Calculated properties

Calculations on AuMg2Ge (P4/mmm, tetragonal) with r2SCAN yield a mean atoms-in-molecules (AIM) charge on Mg of 1.60 e, a mean atoms-in-molecules (AIM) charge on Au of -1.80 e and a mean atoms-in-molecules (AIM) charge on Ge of -1.41 e.